Compound & Space group & System & Method & Remark & Result \\
\hline
4H-SiC & - & Co at an interstitial site, energetically preferred configuration in each charge state & DFT-r2SCAN & not checked against measurements & charge-state -1 relaxation volume, Fermi level pinned to the valence band edge 8.1 Å³; relaxation volume in charge state -1 with the Fermi level at the conduction band minimum 7.8 Å³; ∂E^f/∂ε$_{biax}$, (001) plane, tensile ε > 0, q = -1, E$_{F}$ = VBM -172 meV/%; formation energy change per unit tensile strain under [100] uniaxial stress, q = -1, E$_{F}$ at the valence band maximum -69 meV/% \\
intermetallic Re$_{2}$Al & #139 & native Re interstitial, lowest-energy non-dumbbell interstitial found, in an open site & DFT-r2SCAN & - & ΔV$_{rel}$, 96-site supercell 25.3 Å³; Q$_{Bader}$(Re_i) -2.29 e \\